DFT results

Calculations on the oxygen-containing Σ = 7 (321)[-111] symmetrical tilt boundary in face-centred cubic Ir (substituting for Ir, 3.62 solute atoms per nm²) with r2SCAN + Landauer transport (remark: this method missed its lab check on pure metals' clean boundaries; may not be converged) yield an increase in resistance-area product over the clean boundary of 0.074 fΩ m², a RA product of 0.829 fΩ m², a mean electron reflection probability of 62.4 % and a Landauer conductance per unit area of 0.7533 ×10¹⁵ S/m².
Calculations on Ru at the Σ13 (320)[001] symmetric tilt grain boundary in fcc Cu (substituting for Cu, 1.45 solute atoms per nm²) with LDA + Landauer transport (remark: the same calculation in r2SCAN missed its lab check on pure metals' clean boundaries; what a magnetic solute adds depends strongly on the functional; the functionals differ on the solute's moment; may not be converged; its magnetic state is unsure) yield an increase in resistance-area product over the clean boundary of 0.179 fΩ m², a RA product of 0.293 fΩ m², a mean electron reflection probability of 25.5 % and a Landauer conductance per unit area of 0.8700 ×10¹⁵ S/m².
Calculations on H at the Σ3 (112)[1-10] twin (coherent, symmetric tilt) in bcc W (interstitial, 2.71 solute atoms per nm²) with PBEsol + Landauer transport (remark: the same calculation in r2SCAN missed its lab check on pure metals' clean boundaries; may not be converged) yield an increase in resistance-area product over the clean boundary of -0.008 fΩ m², a RA product of 0.956 fΩ m², a mean electron reflection probability of 46.8 % and a Landauer conductance per unit area of 0.4897 ×10¹⁵ S/m².